LuInAl2O6 (R3) | SevenNet-l3i5 (machine-learned potential) | ΔH_mix relative to LuAlO3 (R3c) and InAlO3 (R3c): 5.965 meV atom⁻¹
LuIn3Al4O12 (R3) | GGA-PBEsol | ΔH_mix relative to LuAlO3 (R3c) and InAlO3 (R3c): 6.400 meV atom⁻¹